{"compound": "Sr₂TiIrO₆", "space_group": "#225", "method": "r2SCAN", "highest zero-field quadrupole resonance frequency of the O nuclei [MHz]": 1.50}
{"compound": "Ca₂NiIrSn₂", "space_group": "#72", "method": "r2SCAN", "N(E_F) [per eV per atom]": 0.62}
{"compound": "C12H13BrO3", "space_group": "P21", "method": "r2SCAN+rVV10", "effective mass of electrons along the crystallographic a axis [m₀]": 4.7, "m_e* along b [m₀]": 4.8}
{"compound": "SbSe", "space_group": "#164", "method": "r2SCAN+rVV10", "Sb 5s partial density of states at the Fermi level per eV per Sb atom": 0.004, "Sb 5p partial density of states at the Fermi level per eV per Sb atom": 0.040, "Se 4p partial density of states at the Fermi level per eV per Se atom": 0.012}